Simulation summary

At the MACE-MPA-0 (machine-learned potential) level, rhombohedral Sc$_2$MoS in R$\bar{3}$m, No. 166 shows a lowest zone-center optical phonon frequency (negative if imaginary) of 37.29 cm^-1.

At the r²SCAN level, Lu2ScAlO6 in C2/m shows a lowest zone-center optical phonon frequency (negative if imaginary) of -61.71 cm^-1, an ε$_∞$ (isotropic average) of 4.153 and a mean long-wavelength refractive index of 2.038.

According to rVV10, triclinic C$_7$H$_{10}$N$_2$O$_2$ in P$\bar{1}$, No. 2 (at 6 gigapascals) (remark: doubtful: the cell isn't fully relaxed) has a lowest zone-center optical phonon frequency (negative if imaginary) of 101.4 cm^-1.

According to MACE-MPA-0 (machine-learned potential), hexagonal Gd$_3$NiAl$_3$Ge$_2$ in P$\bar{6}$2m, No. 189 has a lowest zone-center optical phonon frequency (negative if imaginary) of 88.88 cm^-1.

According to PET-MAD-S 1.6 (machine-learned potential), monoclinic Ba$_3$MoS$_6$ in C2/m, No. 12 has a lowest zone-center optical phonon frequency (negative if imaginary) of -86.82 cm^-1.

According to SevenNet-0 (machine-learned potential), cubic HfNbIr$_6$ in Fm$\bar{3}$m, No. 225 has a lowest zone-center optical phonon frequency (negative if imaginary) of 66.07 cm^-1.

According to GGA-PBEsol, monoclinic Ca$_4$SbBr$_5$ in C2/m, No. 12 has a lowest zone-center optical phonon frequency (negative if imaginary) of 38.01 cm^-1.

According to MACE-MPA-0 (machine-learned potential), trigonal Ga$_2$Al$_4$N$_3$As$_3$ in P3m1, No. 156 has a lowest zone-center optical phonon frequency (negative if imaginary) of 43.18 cm^-1.

At the SevenNet-l3i5 (machine-learned potential) level, cubic NiSi$_2$ in Fm$\bar{3}$m, No. 225 ((001) in-plane biaxial strain of +1.5%) shows a lowest zone-center optical phonon frequency (negative if imaginary) of 256.9 cm^-1.

At the PET-OMat-S (machine-learned potential) level, tetragonal CaPt$_2$ZnGa in P4/nmm, No. 129 shows a lowest zone-center optical phonon frequency (negative if imaginary) of 43.81 cm^-1.

According to SG4, orthorhombic HfTa$_2$C in Cmmm, No. 65 has a lowest zone-center optical phonon frequency (negative if imaginary) of 109.7 cm^-1.

At the PET-OMat-S (machine-learned potential) level, trigonal RuRhCo in P3m1, No. 156 shows a lowest zone-center optical phonon frequency (negative if imaginary) of 75.98 cm^-1.

According to MACE-MPA-0 (machine-learned potential), orthorhombic MnCo$_8$Pt$_2$Pd in Amm2, No. 38 has a lowest zone-center optical phonon frequency (negative if imaginary) of 79.11 cm^-1.

According to GGA-PBEsol, trigonal KGaBiH in P3m1, No. 156 has a lowest zone-center optical phonon frequency (negative if imaginary) of 91.20 cm^-1.

According to GGA-PBEsol, tetragonal Ti$_2$CoCu in P4/mmm, No. 123 has a lowest zone-center optical phonon frequency (negative if imaginary) of 101.0 cm^-1.

According to PET-OMat-S (machine-learned potential), Ca2LaPt2PdGe3 in Amm2 has a lowest zone-center optical phonon frequency (negative if imaginary) of 56.09 cm^-1.

According to MACE-MPA-0 (machine-learned potential), trigonal Ca$_2$Au$_2$AsSb in P3m1, No. 156 has a lowest zone-center optical phonon frequency (negative if imaginary) of 42.23 cm^-1.

At the rev-vdW-DF2 level, trigonal In$_2$ZrCl$_6$ in P$\bar{3}$1m, No. 162 shows a lowest zone-center optical phonon frequency (negative if imaginary) of -29.57 cm^-1.

According to MACE-MPA-0 (machine-learned potential), Ca4Al2Ge2AsP in Pm has a lowest zone-center optical phonon frequency (negative if imaginary) of 58.27 cm^-1.

At the SevenNet-l3i5 (machine-learned potential) level, ScPdGa in P-6m2 shows a lowest zone-center optical phonon frequency (negative if imaginary) of 87.53 cm^-1.

At the MACE-MPA-0 (machine-learned potential) level, Zr2NiAu3 in P4mm shows a lowest zone-center optical phonon frequency (negative if imaginary) of 63.91 cm^-1.

According to MACE-MPA-0 (machine-learned potential), Ti4ReCo in Cmmm has a lowest zone-center optical phonon frequency (negative if imaginary) of 118.2 cm^-1.

At the LDA level, cubic Cs$_2$SnF$_6$ in Fm$\bar{3}$m, No. 225 shows a lowest zone-center optical phonon frequency (negative if imaginary) of 69.28 cm^-1.

According to PET-OMat-S (machine-learned potential), orthorhombic CsCoS$_2$ in Immm, No. 71 (remark: doubtful: it relaxed to a cell whose proportions differ from the given one's by over 8%) has a lowest zone-center optical phonon frequency (negative if imaginary) of 39.52 cm^-1.

According to r²SCAN, Rb2K2CdP2 in R-3m has a lowest zone-center optical phonon frequency (negative if imaginary) of 44.29 cm^-1.

According to MACE-MPA-0 (machine-learned potential), tetragonal Fe$_7$Al in I4/mmm, No. 139 has a lowest zone-center optical phonon frequency (negative if imaginary) of 168.5 cm^-1.

According to PET-MAD-S 1.6 (machine-learned potential), rhombohedral Y$_5$SeP$_4$ in R$\bar{3}$m, No. 166 has a lowest zone-center optical phonon frequency (negative if imaginary) of 67.26 cm^-1.

According to GGA-PBEsol, La2Rh4FeSb3 in P-4m2 has a lowest zone-center optical phonon frequency (negative if imaginary) of 61.19 cm^-1.

According to GGA-PBEsol, orthorhombic TlKS in Pnma, No. 62 has a lowest zone-center optical phonon frequency (negative if imaginary) of 19.41 cm^-1.

According to rVV10, tetragonal CdCoSe$_2$ in P$\bar{4}$m2, No. 115 (remark: not the ground state) has a lowest zone-center optical phonon frequency (negative if imaginary) of 44.26 cm^-1.

According to SevenNet-0 (machine-learned potential), orthorhombic V$_2$Fe$_3$Sn$_3$ in Pmmm, No. 47 has a lowest zone-center optical phonon frequency (negative if imaginary) of -100.5 cm^-1.

At the GGA-PBEsol level, orthorhombic Ag$_2$PdO$_2$ in Immm, No. 71 ((010) in-plane biaxial strain of +2%) shows a lowest zone-center optical phonon frequency (negative if imaginary) of 35.43 cm^-1.